Calculated properties

When the (111) surface plane of yttrium gallium sulfide Y2GaS in Cmcm, no. 63 is calculated with r²SCAN+rVV10, the workfunction is 3.29 eV.
We ran PBEsol on the (112) surface of BaAg3Al5 in Cmcm and found that its workfunction is 3.75 eV.
We ran r2SCAN on the (40-3) surface plane of titanium oxide Ti10O13 in C2/m, no. 12 and found that its workfunction is 2.48 eV.
We ran r²SCAN+rVV10 on the (110) surface plane of calcium lanthanum antimonide CaLa2Sb2 in P4/mbm, no. 127 and found that its workfunction is 3.11 eV.